Task: estimate the r²SCAN+U result for MoUCdO6 [P4_2nm, tetragonal].
Answer: me* 2.60 mₑ

Task: estimate the r²SCAN result for PrHF10B2 [P2_1/m, monoclinic].
Answer: ratio of bulk to shear moduli (K/G) 2.12, speed of sound (longitudinal) 4.48 km/s, shear-wave speed cs 2.41 km/s, Debye sound velocity vD 2.69 km/s, Debye temp. 348 K and minimum lattice contribution to the thermal conductivity 0.97 W/(m K)